Simulation summary

With PBEsol ΔSCF on r²SCAN+rVV10 geometries, we obtain for a surface Ir atom (bonded to 9 Ir, and to Cl of the adsorbate; 1.2 Å below the adsorbate-free surface's top heavy atom; one of 3 alike) beside reacted SOCl2 (split into ClOS (on Ir and O) and Cl (on Ir)) on (2×2)-O_fcc/Ir(111) at θ_O = 0.25 (coverage 0.98 per nm²) (remark: other products may be lower) an Ir 4f7/2 core-level binding energy relative to E$_{F}$ (calibrated against one experimental peak) of 60.59 eV and an Ir 4f7/2 chemical shift referenced to the substrate's own Ir 4f7/2 line of -0.22 eV.